DFT results

When the (110) surface of TaRhAl2 in P4/mmm (12.4 Å film) is calculated with r2SCAN+SOC, the γ_surf is 2.18 J/m^2.

When a (100)-oriented CaAg3In surface in I4mm (film thickness 4.1 Å) is calculated with r2SCAN+SOC (remark: doubtful: it includes the strain energy of another functional's geometry), the γ_surf is 0.78 J/m^2.